Computed values

- BeHgTe₂ (No. 122), carriers: electrons: PBEsol, with HSE06's band energies (remark: not converged) electron mobility along the c axis of a tetragonal, trigonal or hexagonal crystal 150 cm²/Vs
- ZnCdPrKS₄ (No. 156), carriers: electrons: PBEsol, with HSE06's band energies (remark: not converged) electron mobility along the c axis of a tetragonal, trigonal or hexagonal crystal 21 cm²/Vs